r²SCAN predicts that amorphous As22Ge11Se42Te25 (remark: a learned potential made the glass) has a static dielectric constant of 12.5.
r²SCAN gives glassy 43.8HfO2-37.9ZrO2-18.3Ta2O5 (mol%) (remark: a learned potential made the glass) a static dielectric constant of 19.0.